First-principles data

AgCu3O4 (P42/m, No. 84)
functional: r²SCAN
elastic constant (C16): 2.0 GPa

Sc8CP3Se4 (R-3m, No. 166)
functional: r²SCAN
volume: 18.8 Å³/atom

Ca8Mg2Zn (C2/m, No. 12)
functional: r²SCAN
quadrupole coupling size (Zn): 9.62 MHz
highest NQR line (Zn): 2.66 MHz

SrMn(PO4)2 (C2/m, No. 12)
functional: r2SCAN+U
net moment: 0.00 μB/atom

Sr7SiN6 (Pbcn)
functional: r²SCAN
energy of formation: -0.92 eV/atom

ordered Hf1.5Zr0.5Al (Fmm2, No. 42)
functional: r²SCAN
plasma frequency: 3.58 eV
rms Fermi velocity: 3.38 ×10⁵ m/s
resistivity times mean free path: 14.0 ×10⁻¹⁶ Ω m²
lowest plasma frequency: 2.92 eV
highest plasma frequency: 4.49 eV
resistivity times mean free path along best axis: 9.67 ×10⁻¹⁶ Ω m²

Sr2Zn5Ge (Cmcm)
functional: r²SCAN
resistivity times mean free path along worst axis: 27.7 ×10⁻¹⁶ Ω m²
spin polarisation of current: 3 %

Y3Mg2Pd4 (C2/m, No. 12)
functional: r²SCAN
electrons per atom (filled shells, Y 4d): 2.0
band centre from the Fermi level (filled shells, Y 4d): -2.16 eV
electrons per atom (filled shells, Pd 4d): 9.4
band centre from the Fermi level (filled shells, Pd 4d): -3.35 eV

Pd3AuSb8 (R-3)
functional: r²SCAN
states at the Fermi level: 0.29 per eV per atom

RbCaInBr6 (P-31c)
functional: r2SCAN+rVV10
electron density of states mass: 0.87 m_e
effective density of conduction states at 300 K: 2e+19 per cm³
distance to the next conduction band: 0.05 eV
hole mass: 9.2 m_e
hole density of states mass: 14 m_e
effective density of valence states at 300 K: 1.3e+21 per cm³

Ca2LaVN4 (Pmn21, No. 31)
functional: r²SCAN
mean electron mass: 1.30 m_e

ScHfTi (P-6m2)
functional: r²SCAN
plasma frequency: 3.31 eV
rms Fermi velocity: 3.26 ×10⁵ m/s
resistivity times mean free path: 15.5 ×10⁻¹⁶ Ω m²
lowest plasma frequency: 3.01 eV
highest plasma frequency: 3.84 eV
resistivity times mean free path along best axis: 11.7 ×10⁻¹⁶ Ω m²

La2Ir (Pnma, No. 62)
functional: r²SCAN
interband ε2 (0.5 eV): 68
interband ε2 (0.75 eV): 41
interband ε2 (1 eV): 35
interband ε2 (1.25 eV): 30
interband ε2 (1.5 eV): 23
interband ε2 (2 eV): 11

ZrRu2Zn (P4/mmm)
functional: r²SCAN
mean Bader basin volume (Zr): 12.1 Å³
mean Bader basin volume (Ru): 18.3 Å³
mean Bader basin volume (Zn): 12.3 Å³

Mg3VO4 (Cmmm)
functional: r2SCAN+U
electrons per atom (filled shells, V 3d): 3.6
band centre from the valence band top (filled shells, V 3d): -1.23 eV
electrons per atom (filled shells, O 2p): 5.4
band centre from the valence band top (filled shells, O 2p): -5.08 eV

TaV2Te6 (C2/m, No. 12)
functional: r2SCAN+rVV10
net moment: 0.00 μB/atom

Y2Mn2C3 (C2/m, No. 12)
functional: r²SCAN
field gradient Vzz (Y): 9.94 ×10²¹ V/m²
field gradient's asymmetry (Y): 0.17
field gradient Vzz (Mn): -4.10 ×10²¹ V/m²
field gradient's asymmetry (Mn): 0.10
quadrupole coupling size (Mn): 32.7 MHz
highest NQR line (Mn): 9.79 MHz

Cs2Pb3F8 (C2/m, No. 12)
functional: r2SCAN + spin-orbit coupling
valence spin splitting: 0.00 meV
valence spin splitting coefficient α: 0.00 eV Å
conduction spin splitting: 0.00 meV
conduction spin splitting coefficient α: 0.00 eV Å

RbAgMoCl6 (P312)
functional: HSE
computed least direct gap: 1.31 eV

C16H13N3O3 (R3)
functional: r2SCAN+rVV10
electron density of states mass: 4.7 m_e
effective density of conduction states at 300 K: 2.5e+20 per cm³
distance to the next conduction band: 0.18 eV
hole mass: 11 m_e
hole density of states mass: 9.6 m_e
effective density of valence states at 300 K: 7.5e+20 per cm³

SnS (P63mc, No. 186)
functional: r2SCAN+rVV10
states at the Fermi level per eV per atom of its element (Sn 5s): 0.009
states at the Fermi level per eV per atom of its element (Sn 5p): 0.015
states at the Fermi level per eV per atom of its element (S 3p): 0.020

VWRh2 (P4/mmm, No. 123)
functional: r²SCAN
states at Fermi level with spin-orbit coupling: 0.77 per eV per atom
cohesive energy with spin-orbit coupling: 5.95 eV/atom

Zr2Rh2BiSb (Pm, No. 6)
functional: r²SCAN
hole mass (along b): 0.52 m_e
hole mass (at 9° from the normal to the bc plane): 0.56 m_e
hole mass (at 9° from c): 0.64 m_e

Mn2Ir5AlB2 (P4/mbm, No. 127)
functional: r²SCAN
sizes of spin moments (with spin-orbit coupling, Mn): 4.02 μB